Calculated properties

gaseous [MgF2]2, name: magnesium difluoride dimer
functional: binary-encounter-Bethe (BEB) theory on G0W0 levels//ωB97X-D3(BJ)
remark: not checked against measurements
total electron impact ionisation cross-section at 15 eV: 0.255 Å²
total electron impact ionisation cross-section at 20 eV: 1.74 Å²
total electron impact ionisation cross-section at 30 eV: 4.39 Å²
total electron impact ionisation cross-section at 50 eV: 7.10 Å²
total electron impact ionisation cross-section at 70 eV: 8.19 Å²
total electron impact ionisation cross-section at 100 eV: 8.62 Å²

gaseous (SiF3)2O, name: hexafluorodisiloxane
functional: binary-encounter-Bethe (BEB) theory on G0W0 levels//ωB97X-D3(BJ)
remark: not checked against measurements
total electron impact ionisation cross-section at 15 eV: 0.00298 Å²
total electron impact ionisation cross-section at 20 eV: 1.07 Å²
total electron impact ionisation cross-section at 30 eV: 4.78 Å²
total electron impact ionisation cross-section at 50 eV: 9.04 Å²
total electron impact ionisation cross-section at 70 eV: 10.9 Å²
total electron impact ionisation cross-section at 100 eV: 11.9 Å²

gaseous NF, name: nitrogen monofluoride
functional: binary-encounter-Bethe (BEB) theory on G0W0 levels//ωB97X-D3(BJ)
remark: not checked against measurements
total electron impact ionisation cross-section at 15 eV: 0.104 Å²
total electron impact ionisation cross-section at 20 eV: 0.425 Å²
total electron impact ionisation cross-section at 30 eV: 1.28 Å²
total electron impact ionisation cross-section at 50 eV: 2.24 Å²
total electron impact ionisation cross-section at 70 eV: 2.64 Å²
total electron impact ionisation cross-section at 100 eV: 2.82 Å²